DFT results

Within DFT (PBEsol), the Mg₄RhPd₂Au (11-20) surface (space group R-3m, rhombohedral) (4.5 Å thin film) is found to have a surface energy σ of 1.20 J/m^2.